First-principles data

According to r²SCAN+rVV10, the removal of one surface atom as H2O(g) on initially clean bixbyite In₂O₃(111) after adsorption of 3.4 HBr/nm² (surface unit cell of 1.78 nm²) (remark: not checked against measurements; an upper bound) has a removal energy (at the easiest site found, with any ligands taken from the surface) of 0.83 eV.